Calculated properties

Q: What does r²SCAN+rVV10 with independent particles and HSE06's gap give for InAlS3 in P61, No. 169?
A: The Abbe's number is 16.7, the variation of the optical absorption onset with polarisation is 0.07 eV, the ion-clamped dielectric constant within the independent-particle approximation (IPA) is 5.26, the maximum theoretical power conversion efficiency (PCE) of a solar absorber layer 500 nm thick is 0.8 % and the absorption coefficient at 589 nm is 0.00 per μm.

As measured, GaN (P63mc) has an electronic permittivity of 5.4 (wurtzite).
Task: estimate the r²SCAN with independent particles and HSE06's gap result for GaN.
Answer: Abbe's number 22.2, variation of the optical absorption onset with polarisation 0.02 eV, ion-clamped dielectric constant within the independent-particle approximation (IPA) 4.94, maximum theoretical power conversion efficiency (PCE) of a solar absorber layer 500 nm thick 2.6 % and absorption coefficient at 589 nm 0.00 per μm

Task: estimate the an independent-particle absorption spectrum (r²SCAN, shifted to HSE06's gap) result for Sc6NpO12 in R-3.
Answer: Abbe's number 34.4, IPA birefringence Δn(0) in the static limit 0.055, variation of the optical absorption onset with polarisation 0.11 eV, long-wavelength refractive index (IPA) 2.06, ion-clamped dielectric constant within the independent-particle approximation (IPA) 4.26 and maximum theoretical power conversion efficiency (PCE) of a solar absorber layer 100 nm thick 0.0 %

Q: What does r²SCAN+rVV10 with independent particles and HSE06's gap give for Ca3Al2O6 in R-3, No. 148?
A: The Abbe's number is 45.8, the variation of the optical absorption onset with polarisation is 0.07 eV, the ion-clamped dielectric constant within the independent-particle approximation (IPA) is 2.90, the maximum theoretical power conversion efficiency (PCE) of a solar absorber layer 500 nm thick is 0.0 % and the absorption coefficient at 589 nm is 0.00 per μm.

Task: estimate the r²SCAN with independent particles and HSE06's gap result for In2Mo3O12 in Pbcn, No. 60.
Answer: Abbe's number 29.7, variation of the optical absorption onset with polarisation 0.03 eV, ion-clamped dielectric constant within the independent-particle approximation (IPA) 3.29, maximum theoretical power conversion efficiency (PCE) of a solar absorber layer 500 nm thick 0.0 % and absorption coefficient at 589 nm 0.00 per μm

Q: What does r²SCAN+rVV10 with independent particles and HSE06's gap give for LiTaTeO6 in R3, No. 146?
A: The Abbe's number is 31.6, the variation of the optical absorption onset with polarisation is 0.01 eV, the ion-clamped dielectric constant within the independent-particle approximation (IPA) is 4.08, the maximum theoretical power conversion efficiency (PCE) of a solar absorber layer 500 nm thick is 0.0 % and the absorption coefficient at 589 nm is 0.00 per μm.

Task: estimate the an independent-particle absorption spectrum (r²SCAN, shifted to HSE06's gap) result for CdZn2S3 in Cc, No. 9.
Answer: Abbe's number 14.4, E(α = 1 μm⁻¹) 2.90 eV, IPA birefringence Δn(0) in the static limit 0.012, variation of the optical absorption onset with polarisation 0.02 eV, long-wavelength refractive index (IPA) 2.29 and ion-clamped dielectric constant within the independent-particle approximation (IPA) 5.26

Task: estimate the r²SCAN with independent particles and HSE06's gap result for CaFe2O4-type SrY2O4.
Answer: Abbe's number 44.8, variation of the optical absorption onset with polarisation 0.19 eV, ion-clamped dielectric constant within the independent-particle approximation (IPA) 3.63, maximum theoretical power conversion efficiency (PCE) of a solar absorber layer 500 nm thick 0.0 % and absorption coefficient at 589 nm 0.00 per μm

Q: What does r²SCAN with independent particles and HSE06's gap give for CaSn2O5 in Pbam?
A: The Abbe's number is 35.3, the variation of the optical absorption onset with polarisation is 0.11 eV, the ion-clamped dielectric constant within the independent-particle approximation (IPA) is 3.49, the maximum theoretical power conversion efficiency (PCE) of a solar absorber layer 500 nm thick is 0.0 % and the absorption coefficient at 589 nm is 0.00 per μm.

Q: What does r²SCAN with independent particles and HSE06's gap give for Zn2SnO4 in R-3, No. 148?
A: The Abbe's number is 21.3, the variation of the optical absorption onset with polarisation is 0.13 eV and the maximum theoretical power conversion efficiency (PCE) of a solar absorber layer 500 nm thick is 3.1 %.

Task: estimate the r²SCAN with independent particles and HSE06's gap result for wolframite-type ScTaO4.
Answer: Abbe's number 36.5, variation of the optical absorption onset with polarisation 0.11 eV, ion-clamped dielectric constant within the independent-particle approximation (IPA) 4.34, maximum theoretical power conversion efficiency (PCE) of a solar absorber layer 500 nm thick 0.0 % and absorption coefficient at 589 nm 0.00 per μm

Task: estimate the r²SCAN with independent particles and HSE06's gap result for Mg2ZnTe3 in Cc, No. 9.
Answer: Abbe's number 9.65, variation of the optical absorption onset with polarisation 0.02 eV, ion-clamped dielectric constant within the independent-particle approximation (IPA) 5.79, maximum theoretical power conversion efficiency (PCE) of a solar absorber layer 500 nm thick 5.8 % and absorption coefficient at 589 nm 0.00 per μm